When GaCr3S5 (P1) is calculated with r2SCAN (remark: has imaginary modes), the largest imaginary phonon frequency is -39 cm-1, the ω_max is 392 cm-1 and the maximum ω_LO(Γ) is 387 cm-1.